Computed values

| crystal | symmetry | functional | orientationally averaged effective hole mass (harmonic average) [m0] |
|---|---|---|---|
| rhombohedral MgPb4SSe4 | #160 | vdW-DF2 | 0.861 |